Simulation summary

P-type conduction in calcium difluoride (Fm-3m, no. 225) was studied in r2SCAN with spin–orbit coupling, where its thermopower at 600 K for a doping level of 1e+18 cm⁻³ equals 852 μV/K, its thermopower at 600 K for a doping level of 1e+19 cm⁻³ equals 654 μV/K, its thermopower at 600 K for a doping level of 1e+20 cm⁻³ equals 457 μV/K and its thermopower at 600 K for a doping level of 1e+21 cm⁻³ equals 264 μV/K.
Within r2SCAN with spin–orbit coupling, electrons as charge carriers in CuS₃Ta (Pnma, no. 62) (remark: The undoped crystal's own electrons and holes change the coefficient by 10 μV/K or more up to 10¹⁹ per cm³ at 600 K and up to 10²⁰ at 900 K, and the second set's often at heavier doping and lower temperature too. Those values hang on the gap, and on giving electrons and holes the same relaxation time. r2SCAN usually makes a gap too narrow. HSE06 gives these bands a gap of 1.15 eV) is found to have a thermopower at 600 K for a doping level of 1e+18 cm⁻³ of -292 μV/K, a thermopower at 600 K for a doping level of 1e+19 cm⁻³ of -482 μV/K, a thermopower at 600 K for a doping level of 1e+20 cm⁻³ of -298 μV/K and a thermopower at 600 K for a doping level of 1e+21 cm⁻³ of -113 μV/K.
Electrons as charge carriers in Ge₃La₂Zn₆ (P-62m, no. 189) was studied in HSE06 with spin–orbit coupling, where its thermopower at 600 K for a doping level of 1e+18 cm⁻³ equals -44 μV/K, its thermopower at 600 K for a doping level of 1e+19 cm⁻³ equals -44 μV/K, its thermopower at 600 K for a doping level of 1e+20 cm⁻³ equals -48 μV/K and its thermopower at 600 K for a doping level of 1e+21 cm⁻³ equals -36 μV/K.
Electrons as charge carriers in Li₄O₅W (P-1, no. 2) was studied in r2SCAN with spin–orbit coupling, where its thermopower at 600 K for a doping level of 1e+18 cm⁻³ equals -794 μV/K, its thermopower at 600 K for a doping level of 1e+19 cm⁻³ equals -596 μV/K, its thermopower at 600 K for a doping level of 1e+20 cm⁻³ equals -397 μV/K and its thermopower at 600 K for a doping level of 1e+21 cm⁻³ equals -197 μV/K.
P-type conduction in tetragonal lanthanum oxide fluoride was studied in r2SCAN with spin–orbit coupling, where its thermopower at 600 K for a doping level of 1e+18 cm⁻³ equals 832 μV/K, its thermopower at 600 K for a doping level of 1e+19 cm⁻³ equals 634 μV/K, its thermopower at 600 K for a doping level of 1e+20 cm⁻³ equals 435 μV/K and its thermopower at 600 K for a doping level of 1e+21 cm⁻³ equals 238 μV/K.
Within r2SCAN with spin–orbit coupling, p-type conduction in CdHgMg₂Se₄ (I-42m, no. 121) is found to have a thermopower at 600 K for a doping level of 1e+18 cm⁻³ of 650 μV/K, a thermopower at 600 K for a doping level of 1e+19 cm⁻³ of 453 μV/K, a thermopower at 600 K for a doping level of 1e+20 cm⁻³ of 265 μV/K and a thermopower at 600 K for a doping level of 1e+21 cm⁻³ of 116 μV/K.
Within HSE06 with spin–orbit coupling, holes in CaMgZnF6 (P-31c) (remark: The holes are so heavy that they may hop rather than move in bands, which the calculation assumes) is found to have a thermopower at 600 K for a doping level of 1e+18 cm⁻³ of 879 μV/K, a thermopower at 600 K for a doping level of 1e+19 cm⁻³ of 681 μV/K, a thermopower at 600 K for a doping level of 1e+20 cm⁻³ of 482 μV/K and a thermopower at 600 K for a doping level of 1e+21 cm⁻³ of 284 μV/K.
Within r2SCAN with spin–orbit coupling, p-type conduction in rock-salt calcia (Fm-3m, no. 225) is found to have a thermopower at 600 K for a doping level of 1e+18 cm⁻³ of 754 μV/K, a thermopower at 600 K for a doping level of 1e+19 cm⁻³ of 556 μV/K, a thermopower at 600 K for a doping level of 1e+20 cm⁻³ of 360 μV/K and a thermopower at 600 K for a doping level of 1e+21 cm⁻³ of 180 μV/K.
P-type conduction in B₂CrTa₂ (P4/mbm, no. 127) was studied in r2SCAN with spin–orbit coupling (remark: The undoped crystal's own electrons and holes change the coefficient by 10 μV/K or more up to 10²¹ per cm³ at 300 K, up to 10²¹ at 600 K and up to 10²¹ at 900 K, and the second set's often at heavier doping and lower temperature too. Those values hang on the overlap, and on giving electrons and holes the same relaxation time. r2SCAN can close a real gap), where its thermopower at 600 K for a doping level of 1e+18 cm⁻³ equals 5 μV/K, its thermopower at 600 K for a doping level of 1e+19 cm⁻³ equals 5 μV/K, its thermopower at 600 K for a doping level of 1e+20 cm⁻³ equals 7 μV/K and its thermopower at 600 K for a doping level of 1e+21 cm⁻³ equals 20 μV/K.
P-type conduction in alpha-trizinc bis(orthophosphate) (C2/c, no. 15) was studied in r2SCAN with spin–orbit coupling, where its thermopower at 600 K for a doping level of 1e+18 cm⁻³ equals 771 μV/K, its thermopower at 600 K for a doping level of 1e+19 cm⁻³ equals 573 μV/K, its thermopower at 600 K for a doping level of 1e+20 cm⁻³ equals 376 μV/K and its thermopower at 600 K for a doping level of 1e+21 cm⁻³ equals 189 μV/K.
P-type conduction in stannite copper cadmium germanium selenide was studied in r2SCAN with spin–orbit coupling (remark: The undoped crystal's own electrons and holes change the coefficient by 10 μV/K or more up to 10¹⁹ per cm³ at 300 K, up to 10¹⁹ at 600 K and up to 10²⁰ at 900 K, and the second set's often at heavier doping and lower temperature too. Those values, of which some even have their sign reversed, hang on the gap, and on giving electrons and holes the same relaxation time. r2SCAN usually makes a gap too narrow. HSE06 gives these bands a gap of 0.82 eV), where its thermopower at 600 K for a doping level of 1e+18 cm⁻³ equals -76 μV/K, its thermopower at 600 K for a doping level of 1e+19 cm⁻³ equals 150 μV/K, its thermopower at 600 K for a doping level of 1e+20 cm⁻³ equals 263 μV/K and its thermopower at 600 K for a doping level of 1e+21 cm⁻³ equals 117 μV/K.
Electrons as charge carriers in Ag₂HgSe₄Si (I-42m, no. 121) was studied in r2SCAN with spin–orbit coupling (remark: The undoped crystal's own electrons and holes change the coefficient by 10 μV/K or more up to 10¹⁸ per cm³ at 600 K and up to 10¹⁹ at 900 K, and the second set's often at heavier doping and lower temperature too. Those values hang on the gap, and on giving electrons and holes the same relaxation time. r2SCAN usually makes a gap too narrow. HSE06 gives these bands a gap of 0.94 eV), where its thermopower at 600 K for a doping level of 1e+18 cm⁻³ equals -224 μV/K, its thermopower at 600 K for a doping level of 1e+19 cm⁻³ equals -125 μV/K and its thermopower at 600 K for a doping level of 1e+20 cm⁻³ equals -63 μV/K.